First-principles data

[PET-OMAD-S (machine-learned potential)] Au2HfS2Se (space group C2/m) (remark: without LO-TO splitting): ω_max(Γ) = 398 1/cm